Computed values

formula; symmetry; case; theory; remark; result
La6IrP2Se3; P-1; neutral La interstitial, 36-atom cell, from the pure elements; SOGGA; doubtful: it includes the strain energy of another functional's geometry; defect formation energy 2.1 eV
monoclinic SrCa5S6 (010) surface; C2/m, monoclinic; t_film = 12.1 Å; vdW-DF3-opt1; -; ionization potential 4.7 eV
wolframite-type ScTaO4; -; substitutional Hf impurity at the Ta site (Hf_Ta), site fraction 1/4; DD-r²SCANH; -; "calculated widest gap near the Fermi level 5.263 eV; calculated gap between filled and empty levels 0.000 eV; net spin moment of the cell 1 μB; largest spin moment on one atom 0.267 μB"
hexagonal U2Co3Si (10-10) surface; P6_3/mmc, hexagonal; t_film = 4.4 Å; DFT (PBEsol); doubtful; "mean distance to the nearest neighbour 2.475 Å; distance between the film's outermost nuclei 2.929 Å; shortest distance between two atoms 2.337 Å"
Ta2Ti3C5; Immm; -; BEEF-vdW; -; density of states within about 0.2 eV of the Fermi level 0.290 states/eV per atom
hexagonal Ta5CN4; P-6m2, hexagonal; substitutional F impurity at the N site (F_N) (site 2 of 2), site fraction 1/16; DFT (PBEsol); -; substitution energy 2.4 eV
hexagonal Zr4AuN3; P6_3/mmc, hexagonal; -; r²SCAN+SOC; -; density of states within about 0.4 eV of the Fermi level 0.382 states/eV per atom
triclinic Al2NP; P1, triclinic; -; r2SCAN meta-GGA; -; volume 15 Å³ per atom
SnHg3S4; I-42m; -; PET-OMat-S (machine-learned potential); -; volume 29 Å³ per atom
layered perovskite Sr2MoO4; I4/mmm, tetragonal; -; r2SCAN meta-GGA; -; density of states within about 0.4 eV of the Fermi level 0.355 states/eV per atom
BaPd6Si4; P-6m2; neutral Si-on-Pd antisite (11-fold site), 33-atom cell, from the pure elements; HSE06 hybrid DFT; doubtful: it includes the strain energy of another functional's geometry; defect formation energy 2.5 eV
triclinic VNb4O12; P1, triclinic; neutral F interstitial defect (F_i), 34-atom simulation cell; HISS; -; "calculated gap between filled and empty levels 3.534 eV; net spin moment of the cell 1 μB; largest spin moment on one atom 0.830 μB"